{"compound": "Nb3V8Au", "space_group": "P3m1", "method": "DFT-r2SCAN", "remark": "metallic, and in good metals electrons carry most of the heat", "ratio of bulk to shear moduli (K/G)": 2.71, "longitudinal wave velocity [km s⁻¹]": 5.69, "v_t [km s⁻¹]": 2.83, "average speed of sound [km s⁻¹]": 3.18, "Debye temperature θ_D [K]": 384, "minimum lattice thermal conductivity [W/(m K)]": 1.0}
{"compound": "Ba2IrGe", "space_group": "R3m", "method": "r²SCAN+rVV10", "remark": "metallic, and in good metals electrons carry most of the heat", "ratio of bulk to shear moduli (K/G)": 3.49, "longitudinal wave velocity [km s⁻¹]": 2.24, "v_t [km s⁻¹]": 1.02, "average speed of sound [km s⁻¹]": 1.15, "Debye temperature θ_D [K]": 103, "minimum lattice thermal conductivity [W/(m K)]": 0.22}